| Crystal | Case | Theory | Remark | ¹⁷O quadrupole coupling C_Q (eQV_zz/h) [MHz] |
|---|---|---|---|---|
| a-In–Ga–Zn–O with cation ratio In:Ga:Zn = 1:4:1 | O atom (bonded to 1 In and 2 Ga; 3.32 Å from the defect) at interstitial H (charge -1; as a hydroxyl; nearest metals Ga at 2.2 Å, Ga at 2.7 Å, Ga at 2.7 Å, Ga at 2.8 Å and In at 3.0 Å) | HSE06 on r2SCAN geometries | such values missed their lab check; a learned potential made the glass; metals trap two of the electrons, and in HSE06 such forms are almost never as stable as charge +1; includes a lasting rearrangement of the glass | 5.16 |
| a-In–Ga–Zn–O with cation ratio In:Ga:Zn = 2:3:1 | O atom (bonded to 2 In and 1 Ga; 2.92 Å from the defect) at an O vacancy holding one H (charge -1; as H on metal; the missing O was bonded to 1 In, 2 Ga and 1 Zn; nearest metals In at 1.6 Å, Ga at 2.0 Å, Ga at 2.1 Å, Zn at 2.7 Å and Ga at 3.5 Å) | LAK on r2SCAN geometries | such values missed their lab check; a learned potential made the glass; it may ionize in a larger cell; metals trap two of the electrons, and in HSE06 such forms are almost never as stable as charge +1; the sign means little, as η is near 1 | -3.95 |
| amorphous In-Zn oxide (In:Zn = 1:2) | O atom (bonded to 2 In and 2 Zn; 2.59 Å from the defect) at interstitial H (charge -1; as H on metal; nearest metals Zn at 1.6 Å, In at 2.2 Å, Zn at 2.4 Å, Zn at 3.1 Å and In at 3.3 Å) | HSE06 on r2SCAN geometries | such values missed their lab check; a learned potential made the glass; usually not the lowest form at this charge | 3.57 |
| low-density non-crystalline InGaZnO<sub>4</sub> (mass density 4.75 g/cm³) | O atom (bonded to 1 In, 1 Ga and 1 Zn; 3.00 Å from the defect) at an O vacancy holding two H (charge 0; as two H on metals; the missing O was bonded to 2 In, 1 Ga and 1 Zn; nearest metals In at 2.0 Å, Ga at 2.3 Å, Zn at 2.6 Å, In at 2.6 Å and Zn at 3.5 Å) | HSE06 on r2SCAN geometries | such values missed their lab check; a learned potential made the glass; includes a lasting rearrangement of the glass | 5.09 |
| a-In–Ga–Zn–O with cation ratio In:Ga:Zn = 10:1:1 | O atom (bonded to 2 In, 1 Ga and 1 Zn at 1.84 to 2.27 Å), pristine structure from quench run 5 | HSE06 on r2SCAN geometries | such values missed their lab check; a learned potential made the glass | -3.78 |
| non-crystalline Ga-Zn oxide of metal composition Ga:Zn = 5:1 | O atom (bonded to 3 Ga; 2.72 Å from the defect) at an O vacancy holding two H (charge 0; as two H on metals; the missing O was bonded to 3 Ga; nearest metals Ga at 1.7 Å, Ga at 1.9 Å, Ga at 2.1 Å, Zn at 2.9 Å and Ga at 3.0 Å) | HSE06 on r2SCAN geometries | such values missed their lab check; a learned potential made the glass | 4.35 |
| a-In–Ga–Zn–O with cation ratio In:Ga:Zn = 5:1:6 | O atom (bonded to 1 In, 1 Ga and 2 Zn; 3.53 Å from the defect) at an O vacancy holding two H (charge 0; as two H on metals; the missing O was bonded to 4 Zn; nearest metals Zn at 1.9 Å, Zn at 1.9 Å, Zn at 1.9 Å, Zn at 2.2 Å and Ga at 3.5 Å) | HSE06 on r2SCAN geometries | such values missed their lab check; a learned potential made the glass | -4.08 |
| a-In–Ga–Zn–O with cation ratio In:Ga:Zn = 1:3:6 | O atom (bonded to 1 In and 2 Ga; 3.42 Å from the defect) at an O vacancy (charge +2; the missing O was bonded to 1 In, 1 Ga and 2 Zn; nearest metals Ga at 2.2 Å, Zn at 2.2 Å, Zn at 2.3 Å, In at 2.5 Å and Zn at 2.9 Å) | LAK on r2SCAN geometries | such values missed their lab check; a learned potential made the glass | 4.07 |
| amorphous In-Zn oxide (In:Zn = 2:1) | O atom (bonded to 3 In and 1 Zn; 3.81 Å from the defect) at interstitial H (charge -1; as a hydroxyl; nearest metals Zn at 2.5 Å, Zn at 2.6 Å, Zn at 2.6 Å, In at 2.7 Å and In at 2.8 Å) | HSE06 on r2SCAN geometries | such values missed their lab check; a learned potential made the glass; it may ionize in a larger cell; metals trap two of the electrons, and in HSE06 such forms are almost never as stable as charge +1 | -1.90 |
| non-crystalline In-Ga oxide of metal composition In:Ga = 1:2 | O atom (bonded to 2 In and 1 Ga; 3.41 Å from the defect) at an O vacancy holding one H (charge +1; as H on metal; the missing O was bonded to 2 Ga; nearest metals Ga at 1.8 Å, Ga at 2.0 Å, Ga at 2.7 Å, In at 3.3 Å and In at 3.6 Å) | LAK on r2SCAN geometries | such values missed their lab check; a learned potential made the glass | 5.11 |
| non-crystalline Ga-Zn oxide of metal composition Ga:Zn = 1:2 | O atom (bonded to 1 Ga and 3 Zn; 2.97 Å from the defect) at an O vacancy (charge 0; the missing O was bonded to 1 Ga and 2 Zn; nearest metals Zn at 1.3 Å, Ga at 1.6 Å, Zn at 1.7 Å, Zn at 3.4 Å and Ga at 3.5 Å) | LAK on r2SCAN geometries | such values missed their lab check; a learned potential made the glass | -1.94 |
| amorphous Ga2O3 | O atom (bonded to 3 Ga; 2.86 Å from the defect) (the higher in coupling of 2 such) at interstitial H (charge +1; as a hydroxyl; nearest metals Ga at 2.5 Å, Ga at 2.5 Å, Ga at 2.8 Å, Ga at 2.9 Å and Ga at 3.2 Å) | LAK on r2SCAN geometries | such values missed their lab check; a learned potential made the glass; includes a lasting rearrangement of the glass | 6.06 |